First-principles data

[PBEsol] Si: silicon with 1 As added and 2 Si removed, structure 29d757: energy from the start = -0.74 eV